formula & space group & functional & remark & DOS near E_F (about ±0.4 eV) [states/eV per atom] \\
\hline
AlBa3O9Sb2 & P-3m1, #164 & mBEEF & - & 0.063 \\
In5Se8 & I-4m2 & DFT (r2SCAN) & doubtful: the cells may differ in a second way, such as a distortion that only some of them made, so their differences needn't come from the stated change & 0.640 \\